Computed values

When PdAgO2 (Pmmm) is calculated with DFT (r2SCAN), the a-axis length is 2.999 angstrom, the lattice parameter b is 3.352 angstrom, the cell parameter along the c axis is 5.423 angstrom, the ρ is 7.503 g/cm3, the mean nearest-neighbor separation is 2.048 angstrom and the average distance from Ag to its 4 nearest neighbors is 2.169 angstrom. When RhPd (P4/mmm) (on the lattice of RhNi) is calculated with hybrid DFT (HSE06), the computed VBM–CBM gap is 0.00 eV. We ran SevenNet-l3i5 (machine-learned potential) on CuH$_4$Sr (I4/mcm, no. 140) and found that its average volume per atom is 12.0 A^3/atom. We ran SevenNet-0 (machine-learned potential) on CaY2InC (P4/mmm) and found that its E$_f$ is -0.42 eV atom⁻¹. We ran LAK on AlAs$_2$Ga$_2$InN$_2$ (Pm, no. 6) (remark: doubtful: it includes the strain energy of another functional's geometry) and found that its E$_f$ is -0.43 eV atom⁻¹. We ran optB88-vdW on TaNb3Mo4 (Pmmm) and found that its average volume per atom is 16.9 A^3/atom. Experiment gives BaS (phase not stated) a smallest direct gap of 3.94 eV (2 K, at X). When BaS (barium monosulfide) (P6$_3$/mmc, no. 194) is calculated with WC, the computed smallest direct gap is 2.115 eV. We ran PET-OMat-S (machine-learned potential) on Os$_3$V$_2$ (I4/mmm, no. 139) and found that its VRH shear modulus G is 110.7 GPa, its E$_{VRH}$ is 293.2 GPa, its elastic stiffness coefficient c$_{11}$ is 414.8 GPa, its elastic stiffness coefficient c$_{12}$ is 206.6 GPa, its elastic stiffness coefficient c$_{13}$ is 219.1 GPa and its elastic stiffness coefficient c$_{33}$ is 386.2 GPa. When AlMgNi$_2$ (P4/mmm, no. 123) is calculated with DFT-PBEsol, the E$_f$ is -0.42 eV atom⁻¹. When Cu$_2$LaMg (Fm$\bar{3}$m, no. 225) is calculated with DFT-PBEsol, the average volume per atom is 19.6 A^3/atom. We ran HSEsol on La3Ga2 (I4/mmm) and found that its average volume per atom is 28.3 A^3/atom. We ran hybrid DFT (HSE06) on AuScTe$_2$ (I$\bar{4}$2d, no. 122) and found that its CBM effective mass is 0.64 mₑ.